First-principles data

Ge dangling bond (backed by two Si and one Ge) with added OH near the interface of SiO2 on relaxed Si0.25Ge0.75(001), depth in Si0.25Ge0.75 = 0.9 Å, relative to interface 1 | HSE06 (remark: one site in one model; shallow levels aren't counted; a lower structure may be missing) | sole stable charge state within the Si0.25Ge0.75 band gap 0.00 e